Calculated properties

elementary step AlHCl* → AlCl* + H* at the Al/Co-terminated (110) surface of CoAl | rev-vdW-DF2 | Al-H distance in the transition state (breaking bond) 2.24 Å | magnitude of the transition state's imaginary frequency (rigid slab) 332 cm-1 | net Bader charge on the adsorbate in the transition state 0.56 e
reaction AlH(Me-amd)* → Al(Me-amd)* + H* on Al-terminated RuAl(100), Me-amd: N,N'-dimethylacetamidinate | rev-vdW-DF2 | Al-H distance in the transition state (breaking bond) 3.36 Å | magnitude of the transition state's imaginary frequency (rigid slab) 179 cm-1 | net Bader charge on the adsorbate in the transition state -1.11 e | zero-point correction to the forward barrier -0.11 eV
AlH(CH$_{3}$)Br* -> Al(CH$_{3}$)Br* + H* on γ-TiAl(110) with Al termination | rev-vdW-DF2 | Al-H distance in the transition state (breaking bond) 2.03 Å | magnitude of the transition state's imaginary frequency (rigid slab) 261 cm-1 | net Bader charge on the adsorbate in the transition state -1.14 e | zero-point correction to the forward barrier -0.07 eV
AlH(CH$_{3}$)$_{2}$I(ads) → Al(CH$_{3}$)$_{2}$I(ads) + H(ads) on Al-terminated Al$_{3}$Ti(110) | rev-vdW-DF2 | Al-H distance in the transition state (breaking bond) 2.17 Å | magnitude of the transition state's imaginary frequency (rigid slab) 38 cm-1 | net Bader charge on the adsorbate in the transition state -1.70 e | zero-point correction to the forward barrier -0.04 eV
elementary step AlH(CH$_{2}$CHCH$_{2}$)* → Al(CH$_{2}$CHCH$_{2}$)* + H* at the Al/Rh-terminated (110) surface of RhAl | rev-vdW-DF2 | Al-H distance in the transition state (breaking bond) 2.54 Å | magnitude of the transition state's imaginary frequency (rigid slab) 260 cm-1 | net Bader charge on the adsorbate in the transition state 0.85 e | zero-point correction to the forward barrier -0.04 eV
the reaction AlHI2* → AlI2* + H* on Al-terminated θ-CuAl2(001) | rev-vdW-DF2 | Al-H distance in the transition state (breaking bond) 2.24 Å | magnitude of the transition state's imaginary frequency (rigid slab) 127 cm-1 | net Bader charge on the adsorbate in the transition state -1.09 e | zero-point correction to the forward barrier -0.06 eV